First-principles data

formula, system, method, remark, stable charge state for all Fermi levels in the gap [e]
alpha-germanium, nearest-neighbor Al(Ge)–Si(Ge) pair, HSE06 hybrid DFT, shallow levels aren't counted, -1
cubic gallium arsenide, nearest-neighbor Mg(Ga)–Sn(Ga) pair, HSE06 hybrid DFT, shallow levels aren't counted, 0
wurtzite gallium nitride, nearest-neighbor B(Ga)–S(N) pair, HSE06 hybrid DFT, shallow levels aren't counted, 1
wurtzite zinc oxide, nearest-neighbor Ag(Zn)–Zn(i) pair, HSE06 hybrid DFT, shallow levels aren't counted, 1